Calculated properties

Task: estimate the r²SCAN+D3(BJ) result for a two-dimensional (2D) nanosheet of TiSTe [#10] (1-layer-thick film).
Answer: formation energy per atom -1.11 eV per atom

Task: estimate the PET-OMAD-S (machine-learned potential) result for GaAlSTe2 [#9].
Answer: formation energy per atom -0.49 eV per atom